First-principles data

Compound	Symmetry	System	Method	Remark	Substitution energy E_sub [eV]
A15 trimolybdenum silicide	-	chromium substituting for silicon, 1 in 8	DFT-PBEsol	-	2.2
rhombohedral ScZrP2	R-3m	titanium substituting for zirconium, 1 in 7	hybrid DFT (HSE06)	-	0.9
zinc-blende mercury telluride	-	tin substituting for mercury, 1 in 16	DFT (r2SCAN)	-	0.7
HfZr2TaSe8	P2/m	S substituting for Se (site 3 of 4), 1 in 16	rev-vdW-DF2	-	-0.5
black phosphorus	Cmce	substitutional chlorine, 1 in 24	r2SCAN+D3(BJ)	-	2.0
AlB2-type MgB2	P6/mmm	Bi substituting for Mg, 1 in 8	r2SCAN-L	-	4.0
cubic RuNi7	Fm-3m	manganese substituting for ruthenium, 1 in 4	MACE-MPA-0 (machine-learned potential)	-	-1.0
trigonal ScIn3Al4N8	P3m1	gallium substituting for indium (site 3 of 3), 1 in 9	MS-B86bl	doubtful: it includes the strain energy of another functional's geometry	-1.6
orthorhombic CuInSSe	I212121	zinc substituting for copper, 1 in 8	PET-MAD-S 1.6+D3(BJ) (machine-learned potential)	-	-0.4
monoclinic MgIrP	P21/c	platinum substituting for iridium, 1 in 8	mBEEF	-	-0.1
monoclinic Sn3Si5C3Ge5	Pm	bismuth substituting for germanium (site 1 of 5), 1 in 10	DFT (r2SCAN)	-	2.1
PdAg3	P63/mmc	Li substituting for Ag, 1 in 18	PET-OMat-S (machine-learned potential)	-	-0.7
Mg2Rh5GaB2	P4/mbm	Pb substituting for Ga, 1 in 4	DFT-PBEsol	-	2.2
zinc-blende InAs	F-43m	Na substituting for In, 1 in 16	DFT-PBEsol	-	1.8
CsCu3O2	P-3m1	Mn substituting for Cu, 1 in 18	r2SCAN+rVV10	doubtful: it includes the strain energy of another functional's geometry	-0.2
cubic La2IrPd	Fm-3m	iron substituting for iridium, 1 in 8	DFT (r2SCAN)	doubtful: the run may have ended in a false, metastable or unconverged electronic or spin state	2.5
trigonal Ca9Sn3O2	P-3m1	arsenic substituting for tin (site 2 of 2), 1 in 6	DFT-PBEsol	-	0.1
Y3Se2	P-3m1	Te substituting for Se, 1 in 14	rMS-RPBEl	doubtful: it includes the strain energy of another functional's geometry	1.0
anti-ThCr2Si2-type La2BiO2	-	calcium substituting for lanthanum, 1 in 10	DFT-PBEsol	-	1.2
tetragonal NbRh2Al3	P4/mmm	mercury substituting for aluminum (8-fold site), 1 in 12	PET-MAD-S 1.6 (machine-learned potential)	-	3.1
Ga2Al4As5Sb	R3	Si substituting for Ga (next to 4 As), 1 in 8	DFT (r2SCAN)	doubtful	1.8
monoclinic Ga7AlP3As5	Cm	sulfur substituting for arsenic (site 4 of 5), 1 in 10	DFT (r2SCAN)	doubtful	0.6
α-cristobalite germanium dioxide	P41212	selenium substituting for oxygen, 1 in 16	vdW-DF-cx	doubtful: it includes the strain energy of another functional's geometry	3.0
monoclinic MgH4O2I2	C2/m	selenium substituting for iodine, 1 in 6	hybrid DFT (HSE06)	-	2.0
orthorhombic potassium difluorophosphate	Pnma	arsenic substituting for phosphorus, 1 in 4	DFT-PBEsol	-	3.9
orthorhombic copper indium telluride	Pmn21	cadmium substituting for copper, 1 in 8	PET-OMat-S (machine-learned potential)	-	-0.4
rhombohedral cesium lead bromide	R-3c	bismuth substituting for lead, 1 in 6	DFT (LDA)	doubtful: it includes the strain energy of another functional's geometry	1.6
antifluorite magnesium silicide	-	tin substituting for silicon, 1 in 16	r2SCAN+SOC	-	0.0
rhombohedral silver indium selenide	R-3m	lead substituting for silver, 1 in 7	DFT-PBEsol	-	-0.9
YCuAs2	C2/m	Al substituting for As (4-fold site), 1 in 16	r2SCAN+rVV10	doubtful: the cells may differ in a second way, such as a distortion that only some of them made, so their differences needn't come from the stated change	2.3
cubic ordered Sr0.125Ca0.875	Fm-3m	barium substituting for strontium, 1 in 4	DFT (r2SCAN)	-	0.2
cubic ScIrRh6	Fm-3m	lutetium substituting for scandium, 1 in 4	BLYP	doubtful: it includes the strain energy of another functional's geometry	0.6